DFT results

A P–vacancy defect pair (P<sub>Si</sub>–V<sub>C</sub>) in 3C-carborundum (3C polytype, charge +2, spin 1/2, about C3v symmetry, nucleus: Si with 4 C at 1.87 to 1.91 Å, 3.03 Å from the atom with the most spin, mean of 3 alike) was studied in DD-PBE0 on HSE06 geometries, where its Voronoi spin population of the atom equals 0.017 electrons.
Within DFT-HSE06, Y on Hf's site next to a vacancy of O in HfO2 in Pca21 (charge 0, spin 1/2, on the O site with 3 Hf at a mean 2.10 Å, about C1 symmetry, nucleus: Hf with 6 O at 2.03 to 2.20 Å, with the most spin) (remark: the electron may be partly the host's own) is found to have a Voronoi spin population of the atom of 0.242 electrons, a PAW-sphere s spin population of the atom of 0.004 electrons, an atomic p spin population ρ<sub>p</sub> (PAW sphere) of 0.007 electrons and a d contribution to the site's PAW-sphere spin magnetisation of 0.100 electrons.
A Te–F defect pair (Te<sub>Si</sub>–F<sub>i</sub>) in c-elemental silicon (charge 0, spin 1/2, about C3v symmetry, nucleus: Si with 4 Si at 2.35 to 2.36 Å, 5.79 Å from the atom with the most spin, mean of 6 alike) was studied in DFT-HSE06 (remark: the cell is far too small for this state; sensitive to the k-mesh), where its Voronoi spin population of the atom equals 0.007 electrons, its PAW-sphere s spin population of the atom equals 0.002 electrons and its atomic p spin population ρ<sub>p</sub> (PAW sphere) equals 0.001 electrons.
Within r2SCAN on HSE06 geometries, Si on Zr's site next to interstitial O in monoclinic ZrO2 in P21/c (charge +1, spin 1/2, about C1 symmetry, nucleus: O with 1 O at 1.32 Å, 1 Si at 1.85 Å and 1 Zr at 2.71 Å, part of the defect and with the most spin) is found to have a Voronoi spin population of the atom of 0.486 electrons.
A Mg–Y defect pair (Mg<sub>Hf</sub>–Y<sub>Hf</sub>) in ordered Hf<sub>0.5</sub>Zr<sub>0.5</sub>O<sub>2</sub> in No. 7 (polar orthorhombic phase, Hf and Zr in alternate (001) planes, charge 0, spin 1/2, about C1 symmetry, nucleus: Hf with 8 O at 2.04 to 2.63 Å, 2.63 Å from the atom with the most spin) was studied in DD-PBE0 on HSE06 geometries (remark: a lower, rearranged state exists), where its Voronoi spin population of the atom equals -0.009 electrons.